Calculated properties

PdMn$_{3}$Si (P2$_{1}$2$_{1}$2$_{1}$), element: N by DFT (r2SCAN) -> mean binding energy of N in the voids 1.45 eV, swelling on filling with N 3.2 %, energy above rivals once filled with N 117 meV per atom, size of the change of volume for each N atom added 2.3 Å³